DFT results

compound & system & functional & remark & result \\
\hline
initially bare Si(100), with buckled dimers (p(2×2)), after adsorbing 3.4 S per nm² & reaction S(g) → S(surface), 1.18 nm² cell & RPBE//r2SCAN+rVV10 & r2SCAN+rVV10 missed its lab check on metals; a rebuilt layer, which a real surface needn't reach & integral reaction energy at this coverage, averaged from zero coverage -4.31 eV \\
initially bare ZrN(100), after adsorbing 1.2 F per nm² & reaction HF(g) → F(surface) + 1/2 H2(g), 0.84 nm² cell & rev-vdW-DF2//r2SCAN+rVV10 & not checked against measurements & integral reaction energy at this coverage, averaged from zero coverage -2.21 eV \\
clean p(2×2)-reconstructed Ge(100) surface with asymmetric (buckled) dimers after uptake of 3.1 S atoms/nm² & reaction H2S(g) → S(surface) + H2(g), 1.28 nm² cell & HSE06//r2SCAN+rVV10 & r2SCAN+rVV10 missed its lab check on metals; a rebuilt layer, which a real surface needn't reach & integral reaction energy at this coverage, averaged from zero coverage -0.66 eV \\
rearranged form of bare monoclinic ZrO2(001), after replacing 2.8 O per nm² by S & reaction O(surface) + 1/2 S2(g) → S(surface) + 1/2 O2(g), 1.07 nm² cell & HSE06//r2SCAN+rVV10 & not checked against measurements & integral reaction energy at this coverage, averaged from zero coverage 1.47 eV \\
F-adsorbed Pd(111) (θ = 7.6 F/nm², initially adsorbate-free surface) & reaction 1/2 F2(g) → F(surface), 0.79 nm² cell & r2SCAN+rVV10 & this method missed its lab check; a rebuilt layer, which a real surface needn't reach; its electronic state is in doubt; r2SCAN+rVV10's magnetism here may be an artefact & integral reaction energy at this coverage, averaged from zero coverage -2.38 eV; mean reaction energy between 5.1 nm⁻² and this coverage -2.22 eV \\